First-principles data

monoclinic BiSb3SeTe5 (Cm), neutral vacant Te site (site 1 of 5), 30-atom cell, from the pure elements by PBE+D3(BJ) -> E_f 1.5 eV
rhombohedral Li2TaNbO6 (R3), neutral vacant Li site (site 1 of 2), 40-atom cell, from the pure elements by DFT-PBEsol -> E_f 5.2 eV
monoclinic ordered Si0.5Ge0.25Sn0.25 (Cm), neutral vacant Ge site (next to 2 Ge and 2 Si), 36-atom cell, from the pure elements by revTPSS (remark: doubtful: it includes the strain energy of another functional's geometry) -> E_f 2.7 eV
Ge5C (P3m1), neutral H interstitial, 24-atom cell, C-rich by DFT (r2SCAN) -> E_f -0.3 eV
benitoite (BaTiSi3O9), neutral Ba self-interstitial, 28-atom cell, from the pure elements by DFT (r2SCAN) (remark: doubtful: the run may have ended in a false, metastable or unconverged electronic or spin state) -> E_f 0.1 eV
cubic zirconium oxide (Fm-3m), neutral interstitial H, 24-atom cell, Zr-rich by DFT-PBE -> E_f 2.9 eV
hexagonal WSiC2 (P6_3mc), neutral Si self-interstitial, 32-atom cell, from the pure elements by DFT-PBE (remark: doubtful: it includes the strain energy of another functional's geometry) -> E_f 1.7 eV
hexagonal NaPt3B (P6/mmm), neutral vacant Na site (14-fold site), 30-atom cell, from the pure elements by PET-OMAD-S (machine-learned potential) -> E_f 1.6 eV
orthorhombic tantalum(V) oxide (Cmmm), neutral vacant Ta site, 28-atom cell, Ta-rich by PET-OMat-S (machine-learned potential) -> E_f 13.1 eV
HfWCN (P3m1), neutral N vacancy, 36-atom cell, from the pure elements by DFT-PBE -> E_f 3.5 eV
CuAu-ordered Ga0.5Al0.5N, neutral interstitial Li, 32-atom cell, from the pure elements by MACE-MPA-0 (machine-learned potential) -> E_f 0.6 eV
tetragonal Ba5Ge3 (P4/ncc), neutral Ge self-interstitial, 32-atom cell, Ba-rich by PET-OMAD-S (machine-learned potential) -> E_f 1.7 eV
rock salt yttrium antimonide, neutral vacant Y site, 32-atom cell, Y-rich by LAK (remark: doubtful: it includes the strain energy of another functional's geometry) -> E_f 4.4 eV
tetragonal magnesia (P4_2/mnm), neutral vacant Mg site, 32-atom cell, Mg-rich by DFT (LDA) -> E_f 9.5 eV
monoclinic ordered Zr0.25Ti0.75Si2 (Cm), neutral Zr-on-Ti antisite (site 1 of 2), 24-atom cell, from the pure elements by DFT (r2SCAN) (remark: doubtful: it includes the strain energy of another functional's geometry) -> E_f 0.1 eV
rhombohedral germanium monotelluride, neutral vacant Te site, 32-atom cell, Te-rich by DFT-PBE -> E_f 2.3 eV